Simulation summary

Task: estimate the r²SCAN+rVV10 result for the reaction C3H9OSi* + H* → C3H10OSi at a full inhibitor layer of (dimethylamino)trimethylsilane (bound by SiMe3(NMe2) + H* → SiC3H9* + C2H7N; 3.1 per nm²) on monoclinic HfO2(-111) hydroxylated to 2.3 OH/nm² at terminal sites and 2.3 OH/nm² at bridging sites (supercell area of 1.31 nm²).
Answer: partial charge of the reacting Hf atom at the transition state from Bader analysis 2.71 e and partial charge of the reacting H atom at the transition state from Bader analysis 0.61 e